DFT results

- Ga6Fe6Zr in Immm: r2SCAN strain ε at the optimal simple lattice match with Si(111) 21.3 %